- AgPSe [Pnma], (100) surface, 12.3 Å film: r²SCAN avg. NN distance rNN 2.291 Å, extent of the slab's atomic coordinates along the surface normal 10.38 Å, closest atom–atom distance 2.228 Å
- Ti2Se3 [R-3], neutral Ti vacancy (site 2 of 3), 30-atom cell: GGA-PBEsol density of states within about 0.4 eV of the Fermi energy 0.548 states/eV per atom
- WTi8CrC10 [C2/m], neutral W-on-Ti antisite defect (site 2 of 4), relative to the pure elements, supercell of 40 atoms: HSE06 (remark: doubtful: it includes the strain energy of another functional's geometry) formation energy E_f 1.46 eV
- TaPd [P4/nmm], Au substituting for Pd, 1-in-16 replacement: r²SCAN density of states within about 0.4 eV of the Fermi energy 0.592 states/eV per atom
- Rh2O3(II)-type Al2O3, Zr substituting for Al, 1-in-16 replacement: LMBJ total spin moment ms of the cell 1 μB, maximum site-projected spin moment 0.768 μB
- Zr2VC [P63/mmc]: HSE03 net magnetic moment μ 0.39 μ_B/atom
- (11-20) YGaSe2 surface [R-3m], 6.0 Å slab: WC VBM depth below vacuum 3.91 eV
- Cu3Al [P6_3/mmc], neutral Cu vacancy, 24 atoms per supercell: LDA (remark: doubtful) density of states within about 0.4 eV of the Fermi energy 0.315 states/eV per atom
- MnNi3 [P6_3/mmc], Fe substituting for Mn, 1-in-6 replacement: HSE03 (remark: doubtful: the cell isn't fully relaxed) density of states within about 0.4 eV of the Fermi energy 0.337 states/eV per atom, spin polarization around the Fermi energy -39.56 %, total spin moment ms of the cell 38.18 μB, maximum site-projected spin moment 4.051 μB
- (11-20) Pt4Cu3Al3 surface [P3m1], 8.3 Å slab: r²SCAN+SOC workfunction 4.70 eV
- ordered Rb0.5K2.5As [P3m1]: GGA-PBEsol formation enthalpy -0.31 eV atom⁻¹
- (100) MgZn2S2Te surface [Imm2], 6.0 Å slab: r²SCAN theoretical minimum direct band gap 2.071 eV
- hexagonal LiCdBO3, Sb substituting for Cd, 1-in-6 replacement: r²SCAN (remark: doubtful: a label or description may not fit the structure that was computed) average nearest-neighbor distance at the 5-coordinate dopant site 2.436 Å
- RhPt2Al3 [P4/mmm]: GGA-PBEsol formation enthalpy -0.98 eV atom⁻¹
- Sr2Pt3Zn4In [C222], Al substituting for Zn (site 1 of 3), 1-in-12 replacement: r²SCAN substitution energy -0.71 eV
- NbFe4B2 [Cmmm], (100) surface, 5.0 Å film: PBEsol+DMFT long-time d-shell moment in the paramagnet (maximum over sites) 1.798 μB, largest instantaneous d-shell moment m_inst 2.353 μB